Q: What does r2SCAN+rVV10 give for MoSSe bilayer (SMoSe/SeMoS from the bottom) with AbA AbA registry (under a normal load of 8 GPa, stacking sequence read from the bottom, uppercase = anion) (remark: not checked against measurements)?
A: The enthalpy relative to AbA BcB stacking is 309.25 meV per unit cell and the interlayer separation measured between the facing planes of atoms is 3.303 Å.